Relaxed structures from a DFT study of Zn on Ga's site at the Ga core of the Lomer edge dislocation in GaP (F-43m)

They can include metastable forms and reference structures, such as a clean host or a free molecule. Learned potentials proposed many of the starting structures, and made any amorphous part.

The defect in the dipole's cell (Ga279P280Zn, charge -1), relaxed in r2SCAN:
560
Lattice="19.1433 -19.3605 -1.9294 19.1434 19.3605 1.9258 0 0 15.4207" pbc="T T T"
Ga 19.17 -17.303 -0.002
P 17.365 -15.87 -0.002
P 21.183 -15.922 -0.002
Ga 19.653 -11.771 -0.002
Ga 23.489 -11.806 -0.002
Ga 15.904 -11.667 -0.001
Ga 12.144 -11.501 -0.001
P 25.49 -10.458 -0.003
P 21.59 -10.388 -0.003
P 14.076 -10.257 0
P 17.818 -10.336 -0.001
P 10.207 -10.249 0
Ga 8.322 -6.4 -0.009
Ga 12.093 -6.401 -0.01
Ga 15.857 -6.302 0
Ga 19.585 -6.219 -0.002
Ga 23.446 -6.208 -0.003
Ga 27.378 -6.127 -0.003
Ga 31.324 -6.127 -0.003
P 10.207 -5.141 0.008
P 6.47 -5.022 0.005
P 13.944 -5.022 0.005
P 17.653 -4.84 -0.001
P 21.466 -4.828 -0.002
P 25.354 -4.771 -0.003
P 33.348 -4.772 -0.003
P 29.351 -4.657 -0.003
Ga 8.995 -1.201 0.018
Ga 11.418 -1.201 0.016
Ga 5.334 -0.794 0.005
Ga 15.08 -0.794 0.004
Ga 1.473 -0.715 0.001
Ga 18.941 -0.715 -0.001
Ga 22.828 -0.67 -0.002
Ga 35.873 -0.67 -0.003
Ga 26.78 -0.575 -0.002
Ga 31.921 -0.575 -0.003
P 18.789 -18.649 1.926
Ga 21.395 -14.554 1.925
Ga 17.582 -14.507 1.925
P 23.404 -13.202 1.925
P 19.542 -13.14 1.925
P 15.836 -12.995 1.926
Ga 10.207 -8.951 1.927
Ga 14.056 -8.956 1.926
Ga 17.816 -8.993 1.926
Ga 21.593 -8.997 1.925
Ga 25.482 -9.026 1.925
P 8.276 -7.691 1.927
P 12.137 -7.69 1.926
P 15.942 -7.622 1.926
P 19.686 -7.59 1.925
P 23.528 -7.613 1.925
P 27.417 -7.565 1.925
Zn 10.207 -3.898 1.932
Ga 6.606 -3.694 1.927
Ga 13.809 -3.694 1.926
Ga 17.462 -3.479 1.925
Ga 21.284 -3.452 1.925
Ga 25.222 -3.372 1.925
Ga 33.48 -3.372 1.925
Ga 29.351 -3.223 1.925
P 8.467 -2.424 1.927
P 11.946 -2.427 1.924
P 4.915 -2.133 1.927
P 15.499 -2.132 1.926
P 19.287 -2.066 1.926
P 23.145 -2.034 1.925
P 35.556 -2.034 1.924
P 27.152 -1.928 1.925
P 31.55 -1.928 1.925
Ga 7.853 1.82 1.927
Ga 12.562 1.819 1.926
Ga 3.886 2.009 1.927
Ga 16.529 2.009 1.926
Ga 20.388 2.057 1.926
Ga 24.175 2.119 1.925
Ga 34.527 2.119 1.924
Ga 27.701 2.576 1.925
Ga 31.001 2.576 1.925
P 10.207 2.979 1.927
P 5.987 3.328 1.927
P 14.427 3.328 1.926
P 18.374 3.438 1.926
P 22.193 3.49 1.926
P 25.758 3.77 1.925
P 32.944 3.771 1.925
P 29.351 4.121 1.925
Ga 8.267 7.411 1.927
Ga 12.148 7.411 1.926
Ga 16.068 7.554 1.926
Ga 19.906 7.589 1.926
Ga 23.654 7.693 1.926
Ga 27.414 7.86 1.925
P 10.207 8.88 1.927
P 14.067 8.902 1.926
P 17.967 8.972 1.926
P 21.74 9.025 1.926
P 25.481 9.102 1.926
Ga 19.972 13.141 1.926
Ga 23.7 13.058 1.926
Ga 16.112 13.152 1.926
P 18.092 14.533 1.926
P 21.904 14.52 1.927
P 6.47 -5.021 3.849
P 13.944 -5.021 3.848
Ga 8.996 -1.197 3.836
Ga 11.42 -1.2 3.832
Ga 5.333 -0.794 3.849
Ga 15.081 -0.794 3.848
Ga 19.169 -17.303 3.853
P 17.365 -15.869 3.853
P 21.183 -15.921 3.853
Ga 19.653 -11.771 3.853
Ga 23.489 -11.806 3.852
Ga 15.904 -11.667 3.853
Ga 12.144 -11.501 3.854
P 25.49 -10.458 3.852
P 21.59 -10.388 3.852
P 14.076 -10.257 3.852
P 17.818 -10.336 3.853
P 10.207 -10.249 3.854
Ga 8.32 -6.402 3.864
Ga 12.094 -6.402 3.863
Ga 15.857 -6.302 3.852
Ga 19.585 -6.219 3.853
Ga 23.446 -6.208 3.852
Ga 27.378 -6.127 3.852
Ga 31.324 -6.127 3.852
P 10.206 -5.146 3.85
P 17.652 -4.84 3.852
P 21.466 -4.828 3.853
P 25.354 -4.772 3.852
P 33.348 -4.772 3.852
P 29.351 -4.657 3.852
Ga 1.473 -0.715 3.854
Ga 18.941 -0.715 3.852
Ga 22.828 -0.67 3.853
Ga 35.873 -0.67 3.851
Ga 26.78 -0.575 3.852
Ga 31.921 -0.574 3.852
P 7.426 0.516 3.86
P 12.988 0.515 3.858
P 3.522 0.663 3.855
P 16.892 0.663 3.853
P 20.769 0.711 3.853
P 24.656 0.784 3.853
P 34.046 0.785 3.852
P 28.231 1.294 3.852
P 30.472 1.294 3.852
Ga 10.207 4.444 3.853
Ga 6.148 4.711 3.854
Ga 14.266 4.71 3.853
Ga 18.163 4.806 3.853
Ga 21.977 4.852 3.853
Ga 25.661 5.095 3.853
Ga 33.041 5.096 3.852
Ga 29.351 5.371 3.852
P 8.246 5.967 3.854
P 12.168 5.967 3.854
P 16.154 6.158 3.854
P 20.016 6.22 3.853
P 23.722 6.365 3.853
P 27.418 6.574 3.853
P 31.284 6.574 3.852
Ga 10.208 10.324 3.854
Ga 14.077 10.334 3.854
Ga 17.965 10.363 3.854
Ga 21.742 10.367 3.853
Ga 25.501 10.403 3.853
P 16.03 11.747 3.854
P 23.615 11.738 3.853
P 12.141 11.796 3.854
P 19.871 11.77 3.853
Ga 18.274 15.909 3.854
Ga 22.096 15.881 3.853
P 20.27 17.294 3.853
P 18.79 -18.65 5.781
Ga 21.395 -14.554 5.78
Ga 17.582 -14.508 5.78
P 23.403 -13.2 5.781
P 19.542 -13.14 5.78
P 15.836 -12.995 5.78
Ga 10.207 -8.958 5.784
Ga 14.067 -8.969 5.784
Ga 17.818 -8.994 5.781
Ga 21.594 -8.997 5.78
Ga 25.482 -9.026 5.78
P 8.268 -7.708 5.785
P 12.146 -7.708 5.785
P 15.944 -7.623 5.779
P 19.687 -7.59 5.78
P 23.528 -7.613 5.78
P 27.417 -7.564 5.78
Ga 10.206 -3.897 5.77
Ga 6.588 -3.717 5.776
Ga 13.827 -3.717 5.776
Ga 17.456 -3.482 5.779
Ga 21.28 -3.452 5.78
Ga 25.22 -3.373 5.78
Ga 33.482 -3.373 5.779
Ga 29.351 -3.224 5.78
P 8.458 -2.426 5.777
P 11.956 -2.428 5.776
P 4.924 -2.13 5.78
P 15.49 -2.129 5.78
P 19.28 -2.066 5.78
P 23.142 -2.034 5.78
P 35.56 -2.034 5.779
P 27.151 -1.928 5.78
P 31.551 -1.928 5.78
Ga 7.852 1.831 5.78
Ga 12.562 1.83 5.779
Ga 3.885 2.01 5.781
Ga 16.53 2.01 5.78
Ga 20.389 2.058 5.78
Ga 24.175 2.119 5.78
Ga 34.527 2.119 5.779
Ga 27.701 2.576 5.78
Ga 31.001 2.576 5.78
P 10.207 2.984 5.782
P 5.984 3.333 5.785
P 14.43 3.333 5.784
P 18.375 3.439 5.781
P 22.193 3.491 5.781
P 25.758 3.771 5.78
P 32.944 3.771 5.779
P 29.351 4.122 5.78
Ga 8.267 7.412 5.781
Ga 12.148 7.412 5.781
Ga 16.068 7.554 5.781
Ga 19.906 7.589 5.781
Ga 23.654 7.693 5.78
Ga 27.414 7.859 5.78
P 10.207 8.88 5.782
P 14.067 8.903 5.781
P 17.967 8.972 5.781
P 21.74 9.025 5.78
P 25.481 9.103 5.779
Ga 19.973 13.141 5.781
Ga 23.701 13.058 5.779
Ga 16.112 13.152 5.781
P 18.092 14.533 5.781
P 21.905 14.52 5.78
Ga 19.171 -17.303 7.708
P 17.366 -15.87 7.707
P 21.184 -15.921 7.708
Ga 19.654 -11.772 7.708
Ga 23.489 -11.804 7.708
Ga 15.908 -11.672 7.71
Ga 12.145 -11.505 7.71
P 25.49 -10.457 7.708
P 21.59 -10.387 7.708
P 10.207 -10.255 7.71
P 14.08 -10.264 7.711
P 17.819 -10.337 7.708
Ga 8.3 -6.414 7.708
Ga 12.114 -6.414 7.708
Ga 15.864 -6.309 7.708
Ga 19.586 -6.22 7.708
Ga 23.446 -6.208 7.708
Ga 27.377 -6.127 7.707
Ga 31.324 -6.127 7.707
P 10.207 -5.155 7.714
P 6.463 -5.022 7.708
P 13.951 -5.023 7.708
P 17.653 -4.84 7.708
P 21.465 -4.828 7.708
P 25.353 -4.771 7.708
P 33.348 -4.772 7.707
P 29.351 -4.657 7.707
Ga 8.997 -1.194 7.704
Ga 11.418 -1.194 7.701
Ga 5.329 -0.794 7.707
Ga 15.085 -0.794 7.707
Ga 1.473 -0.716 7.709
Ga 18.941 -0.716 7.708
Ga 22.828 -0.67 7.708
Ga 35.874 -0.67 7.707
Ga 26.78 -0.575 7.708
Ga 31.922 -0.575 7.707
P 7.426 0.515 7.709
P 12.988 0.515 7.707
P 3.521 0.664 7.71
P 16.893 0.664 7.708
P 20.768 0.71 7.708
P 24.655 0.783 7.708
P 34.046 0.784 7.706
P 28.231 1.293 7.707
P 30.472 1.294 7.707
Ga 10.207 4.446 7.708
Ga 6.147 4.714 7.711
Ga 14.267 4.714 7.71
Ga 18.163 4.806 7.709
Ga 21.976 4.852 7.708
Ga 25.66 5.094 7.708
Ga 33.042 5.095 7.707
Ga 29.351 5.37 7.707
P 8.246 5.969 7.71
P 12.168 5.969 7.71
P 16.155 6.16 7.71
P 20.016 6.22 7.708
P 23.722 6.365 7.707
P 27.418 6.573 7.707
P 31.284 6.573 7.707
Ga 10.208 10.325 7.709
Ga 14.076 10.334 7.709
Ga 17.964 10.363 7.709
Ga 21.74 10.366 7.708
Ga 25.491 10.392 7.711
P 16.03 11.747 7.709
P 23.613 11.737 7.707
P 12.141 11.796 7.709
P 19.87 11.77 7.708
Ga 18.278 15.908 7.708
Ga 22.101 15.878 7.707
P 20.277 17.294 7.708
P 18.79 -18.649 9.636
Ga 21.396 -14.554 9.636
Ga 17.584 -14.51 9.636
P 23.404 -13.2 9.634
P 19.543 -13.14 9.636
P 15.838 -12.999 9.636
Ga 10.207 -8.962 9.637
Ga 14.065 -8.967 9.636
Ga 17.819 -8.996 9.636
Ga 21.594 -8.997 9.636
Ga 25.482 -9.026 9.636
P 8.273 -7.704 9.638
P 12.141 -7.704 9.637
P 15.945 -7.625 9.636
P 19.687 -7.59 9.636
P 23.528 -7.613 9.635
P 27.417 -7.564 9.635
Ga 10.207 -3.881 9.638
Ga 6.583 -3.718 9.638
Ga 13.831 -3.718 9.637
Ga 17.458 -3.483 9.636
Ga 21.28 -3.452 9.636
Ga 25.22 -3.373 9.635
Ga 33.482 -3.373 9.635
Ga 29.351 -3.224 9.635
P 8.452 -2.424 9.637
P 11.962 -2.424 9.635
P 4.922 -2.129 9.637
P 15.492 -2.129 9.637
P 19.281 -2.066 9.636
P 23.141 -2.034 9.636
P 35.56 -2.034 9.635
P 27.151 -1.928 9.635
P 31.551 -1.928 9.635
Ga 7.856 1.826 9.637
Ga 12.559 1.827 9.636
Ga 3.886 2.01 9.638
Ga 16.529 2.01 9.636
Ga 20.388 2.057 9.635
Ga 24.174 2.118 9.635
Ga 34.528 2.118 9.634
Ga 27.701 2.575 9.635
Ga 31.001 2.576 9.635
P 10.207 2.983 9.637
P 5.987 3.33 9.637
P 14.427 3.33 9.636
P 18.374 3.439 9.636
P 22.192 3.49 9.635
P 25.758 3.769 9.635
P 32.945 3.77 9.634
P 29.351 4.121 9.635
Ga 8.267 7.413 9.637
Ga 12.148 7.413 9.637
Ga 16.069 7.556 9.637
Ga 19.905 7.589 9.636
Ga 23.65 7.688 9.637
Ga 27.413 7.855 9.636
P 10.207 8.881 9.637
P 14.068 8.903 9.637
P 17.968 8.973 9.637
P 21.739 9.024 9.635
P 25.478 9.096 9.638
Ga 19.972 13.14 9.636
Ga 23.694 13.052 9.635
Ga 16.112 13.152 9.637
P 18.092 14.533 9.636
P 21.904 14.52 9.635
Ga 19.17 -17.303 11.564
P 17.366 -15.87 11.564
P 21.183 -15.922 11.563
Ga 19.654 -11.772 11.564
Ga 23.49 -11.806 11.563
Ga 15.908 -11.672 11.563
Ga 12.145 -11.505 11.564
P 25.491 -10.458 11.563
P 21.591 -10.388 11.563
P 10.207 -10.255 11.564
P 14.08 -10.264 11.562
P 17.819 -10.337 11.564
Ga 8.3 -6.414 11.567
Ga 12.114 -6.414 11.566
Ga 15.864 -6.309 11.565
Ga 19.586 -6.22 11.564
Ga 23.446 -6.208 11.563
Ga 27.377 -6.127 11.563
Ga 31.324 -6.127 11.563
P 10.207 -5.154 11.562
P 6.463 -5.023 11.567
P 13.951 -5.023 11.566
P 17.653 -4.84 11.564
P 21.465 -4.828 11.563
P 25.353 -4.771 11.563
P 33.348 -4.772 11.563
P 29.351 -4.657 11.563
Ga 8.996 -1.194 11.571
Ga 11.417 -1.194 11.568
Ga 5.329 -0.794 11.567
Ga 15.085 -0.794 11.567
Ga 1.473 -0.716 11.566
Ga 18.941 -0.716 11.564
Ga 22.828 -0.67 11.563
Ga 35.874 -0.67 11.562
Ga 26.78 -0.575 11.563
Ga 31.922 -0.575 11.562
P 7.426 0.515 11.566
P 12.987 0.515 11.565
P 3.522 0.664 11.566
P 16.893 0.664 11.564
P 20.768 0.711 11.563
P 24.655 0.783 11.563
P 34.047 0.784 11.562
P 28.231 1.293 11.563
P 30.472 1.294 11.563
Ga 10.207 4.446 11.565
Ga 6.148 4.714 11.564
Ga 14.267 4.713 11.563
Ga 18.163 4.806 11.564
Ga 21.974 4.85 11.564
Ga 25.659 5.092 11.563
Ga 33.043 5.093 11.562
Ga 29.351 5.368 11.563
P 8.246 5.969 11.564
P 12.168 5.968 11.564
P 16.154 6.16 11.563
P 20.016 6.22 11.564
P 23.72 6.361 11.563
P 27.417 6.57 11.563
P 31.284 6.571 11.562
Ga 10.208 10.325 11.565
Ga 14.076 10.334 11.565
Ga 17.965 10.363 11.564
Ga 21.739 10.364 11.563
Ga 25.493 10.393 11.563
P 16.03 11.747 11.564
P 23.613 11.736 11.563
P 12.141 11.796 11.565
P 19.871 11.77 11.564
Ga 18.278 15.908 11.564
Ga 22.1 15.877 11.564
P 20.277 17.295 11.564
P 18.789 -18.65 13.492
Ga 21.395 -14.555 13.491
Ga 17.582 -14.508 13.491
P 23.404 -13.202 13.491
P 19.542 -13.14 13.491
P 15.836 -12.995 13.492
Ga 10.207 -8.958 13.491
Ga 14.066 -8.968 13.488
Ga 17.818 -8.994 13.492
Ga 21.594 -8.998 13.491
Ga 25.482 -9.027 13.49
P 8.269 -7.707 13.491
P 12.145 -7.708 13.489
P 15.944 -7.624 13.493
P 19.687 -7.59 13.491
P 23.529 -7.613 13.49
P 27.417 -7.565 13.49
Ga 10.207 -3.897 13.507
Ga 6.589 -3.717 13.5
Ga 13.826 -3.717 13.498
Ga 17.456 -3.482 13.493
Ga 21.28 -3.452 13.491
Ga 25.22 -3.373 13.491
Ga 33.482 -3.373 13.49
Ga 29.351 -3.224 13.49
P 8.458 -2.427 13.496
P 11.956 -2.427 13.494
P 4.925 -2.13 13.495
P 15.49 -2.13 13.494
P 19.28 -2.066 13.492
P 23.141 -2.034 13.491
P 35.56 -2.034 13.49
P 27.151 -1.928 13.49
P 31.551 -1.928 13.49
Ga 7.853 1.83 13.495
Ga 12.562 1.829 13.494
Ga 3.885 2.01 13.494
Ga 16.529 2.01 13.493
Ga 20.388 2.057 13.492
Ga 24.174 2.118 13.491
Ga 34.528 2.119 13.49
Ga 27.701 2.575 13.491
Ga 31.001 2.576 13.491
P 10.207 2.984 13.491
P 5.985 3.332 13.49
P 14.429 3.332 13.489
P 18.375 3.439 13.491
P 22.192 3.49 13.492
P 25.758 3.77 13.491
P 32.944 3.77 13.49
P 29.351 4.121 13.491
Ga 8.267 7.412 13.493
Ga 12.148 7.412 13.492
Ga 16.068 7.554 13.492
Ga 19.904 7.588 13.491
Ga 23.65 7.688 13.49
Ga 27.413 7.855 13.49
P 10.207 8.88 13.492
P 14.067 8.902 13.492
P 17.967 8.972 13.492
P 21.739 9.024 13.491
P 25.478 9.096 13.489
Ga 19.972 13.14 13.492
Ga 23.694 13.052 13.492
Ga 16.113 13.152 13.492
P 18.092 14.533 13.492
P 21.905 14.52 13.492
P 7.427 0.515 15.415
P 12.987 0.514 15.414
P 3.522 0.662 15.42
P 16.892 0.663 15.419
P 20.769 0.71 15.419
P 24.656 0.784 15.419
P 34.046 0.784 15.417
P 28.231 1.293 15.418
P 30.472 1.294 15.418
Ga 10.207 4.443 15.421
Ga 6.148 4.71 15.42
Ga 14.266 4.71 15.42
Ga 18.163 4.806 15.42
Ga 21.976 4.852 15.419
Ga 25.66 5.094 15.418
Ga 33.042 5.095 15.418
Ga 29.351 5.37 15.418
P 8.246 5.967 15.42
P 12.168 5.967 15.42
P 16.154 6.158 15.419
P 20.016 6.22 15.419
P 23.722 6.365 15.419
P 27.418 6.573 15.419
P 31.284 6.573 15.418
Ga 10.208 10.324 15.42
Ga 14.076 10.334 15.419
Ga 17.964 10.362 15.419
Ga 21.74 10.366 15.419
Ga 25.492 10.392 15.415
P 16.03 11.747 15.42
P 23.613 11.737 15.42
P 12.141 11.796 15.42
P 19.87 11.77 15.419
Ga 18.278 15.909 15.42
Ga 22.102 15.878 15.421
P 20.278 17.294 15.419
